We ran r2SCAN on CoNi2 in Immm and found that its B0 is 223 GPa.

When In2Ga3AlAs6 in P1 is calculated with r2SCAN+rVV10, the ρ is 5.22 g/cc, the ΔE vs. competing phases is 10 meV/atom and the atomisation energy per atom is 3.47 eV/atom.

When Sr3La5Al8O24 in Pm-3m is calculated with r2SCAN (remark: the magnetic order is undecided), the maximum local magnetic moment is 0.13 μB, the magnetization is 0.08 T, the absolute DOS spin polarization at EF is 74 % and the energy advantage of parallel spin alignment over the best alternative arrangement is 1 meV per magnetic atom.

When a (101)-oriented Ge2Si surface in P-42m is calculated with r2SCAN (remark: may be polar), the specific surface energy is 1.38 J m-2.

We ran r2SCAN+rVV10 on the (011) surface of B2SO6 in P21/c and found that its ionization potential (IP) is 8.51 eV.

We ran r2SCAN on Li2PtSn in F-43m and found that its ρ is 8.68 g/cc, its ΔE vs. competing phases is -58 meV/atom, its atomisation energy per atom is 3.71 eV/atom and its Fermi-level density of states is 0.32 per eV per atom.

When a (0001)-oriented Ta2CS surface in P-3m1 is calculated with r2SCAN, the electron work function is 5.39 eV.

When Cu6PtO8 in Immm is calculated with r2SCAN, the net magnetization is 0.13 μB/atom.

We ran r2SCAN+U+rVV10 on Cu2(HCO3)(NO3)3 in P21 and found that its mean atomic volume is 11.8 A^3/atom.

We ran RPBE on a (120)-oriented Pd3PtInAl surface in Pmn2_1 and found that its RPBE-calculated oxygen adsorption energy ΔE_O* is 0.39 eV, its *CO adsorption energy ΔE from RPBE is -1.36 eV and its relative adsorption energy Ead(O) − Ead(CO) at the RPBE level is 1.75 eV.

When a (001)-oriented Mg2TeS surface in Pnma is calculated with r2SCAN, the specific surface energy is 0.41 J m-2.

We ran r2SCAN+rVV10 on a (110)-oriented AlTaO4 surface in C2/m and found that its specific surface energy is 1.23 J m-2.

We ran r2SCAN on LiThB4C4 in P4/mnc and found that its mean atomic volume is 10.5 A^3/atom.

When Hg2Ta2O7 in Fd-3m is calculated with HSE06, the calculated minimum direct band gap is 2.73 eV and the calculated band gap in the presence of spin-orbit coupling is 2.01 eV. When it is measured, the band gap is 1.8 eV.

When a (010)-oriented NaLiMgSiTe4 surface in Pc is calculated with r2SCAN+rVV10, the ionization potential (IP) is 5.73 eV.

When Sr2Pb5Cu2S8 in Cccm is calculated with r2SCAN, the mean atomic volume is 24.9 A^3/atom.

We ran r2SCAN on SrCa6Zn8Os(CO3)16 in R-3 and found that its B0 is 107 GPa.

We ran HSE06 on Li11Nb3WO15(O2) in Cm and found that its E_form is -2.32 eV/atom.

We ran the study of a defect (r2SCAN+rVV10, along one configuration coordinate) on a Sn atom occupying a Bi lattice site in Bi2Cd3I12 in P-31m and found that its FWHM of the defect emission band at 300 K is 0.36 eV and its total Huang-Rhys (HR) factor of the defect centre is 33.5.

When Nb22Se5S6 in C2/m is calculated with r2SCAN, the net magnetization is 0.00 μB/atom.

When a (10-11)-oriented HgScHf2N2 surface in P6_3/mmc is calculated with r2SCAN, the specific surface energy is 1.76 J m-2.

When a (100)-oriented HgScInSnS6 surface in P2/c is calculated with r2SCAN+rVV10, the specific surface energy is 0.43 J m-2.

We ran r2SCAN on TaNiPd2 in I4/mmm and found that its mean atomic volume is 14.2 A^3/atom.

When Zr13Nb3N16 in P-6m2 is calculated with r2SCAN, the shear modulus of elasticity is 150 GPa and the Young's modulus (Y) is 377 GPa.

We ran r2SCAN+rVV10 on Sr4ThO4N in I4/mmm and found that its shear modulus of elasticity is 66 GPa and its Young's modulus (Y) is 166 GPa.

When Be2GeO4 in I-42d is calculated with HSE06, the mean atomic volume is 8.6 A^3/atom.

We ran r2SCAN+rVV10 on RbMgCl3 in Pm-3m and found that its calculated bandgap energy is 5.22 eV.

We ran r2SCAN+rVV10 on a (210)-oriented MgCd3Te4 surface in P-43m and found that its specific surface energy is 0.46 J m-2.

We ran the RPA on formation and cohesion (on r2SCAN's orbitals) on IrSnSb in F-43m (remark: from white Sn) and found that its E_f (RPA) is -0.28 eV/atom.

When Ca2HfO4 in P4_122 is calculated with r2SCAN, the E_form is -3.49 eV/atom.

We ran r2SCAN on a (010)-oriented Zn2SnSiN4 surface in Pc and found that its ionization potential (IP) is 5.10 eV.

We ran r2SCAN on WReAlSi3 in Amm2 and found that its net magnetization is 0.00 μB/atom.